- Hf3SSe3Te2 (space group Cm): r2SCAN+D3(BJ) ΔH_f -1.42 eV/atom
- Lu2S2Te (space group Immm): DFT-r2SCAN hole eff. mass (directional harmonic avg.) 0.333 m0